Ir (iridium) (Fm-3m), (111) cleavage through a layer of substitutional Sc on Ir sites, Sc coverage 3.91 atoms nm⁻² or 1 per 4 primitive 1×1 cells, no net cell charge, cleavage through a 2.22 Å interlayer gap by r2SCAN (remark: this method missed its lab check) → change in the relaxed work of separation per Sc atom (its segregation energy from the crystal to the new surface, negative if it embrittles) -0.28 eV, relative change in the relaxed work of separation (from the pure crystal's) -3.5 %